DFT results

vanadium nickel silicide VNi$_2$Si (Fm$\bar{3}$m) | SevenNet-l3i5 (machine-learned potential) | lowest optical phonon at the zone centre (negative if imaginary) 93.64 cm⁻¹